crystal, space group, functional, "E_mix (ref. CoIn3 and NiIn3, both P42/mnm) [meV atom⁻¹]"
Co3NiIn12, Amm2, PBEsol, 0.846